First-principles data

Calculations on the second transition state in the aqueous cleavage of the Ti-N bond of Ti(OH)3-NHTi(OH)3 (a cluster model of the oxidised surface of a nitride of Ti) by Cl⁻ (3 further explicit waters, etchant at 1 mol/L, a path on which the metal first binds the new group; at this point: Ti-N breaks) with ωB97M-V/SMD//B3LYP-D4 yield a Ti-N Wiberg bond order (bond to the leaving group) of 0.07, an intrinsic atomic orbital charge on the central Ti of 1.33 e and an intrinsic atomic orbital charge on the leaving N of -0.92 e.
With ωB97M-V/SMD//B3LYP-D4, we obtain for the second transition state in the aqueous cleavage of the Ti-N bond of Ti(OOH)(OH)2-NHTi(OH)3 (a cluster model of titanium nitride in peroxide) by H3PO4 (3 further explicit waters, etchant at 1 mol/L, a path on which the metal first binds the new group; at this point: Ti-N breaks and H transfer) a Ti-N Wiberg bond order (bond to the leaving group) of 0.17, an intrinsic atomic orbital charge on the central Ti of 1.49 e and an intrinsic atomic orbital charge on the leaving N of -0.90 e.